Simulation summary

| crystal | space group | functional | remark | ω_max(Γ) [cm^-1] |
|---|---|---|---|---|
| HgInPS | R3m | DFT (r2SCAN) | without LO-TO splitting | 327 |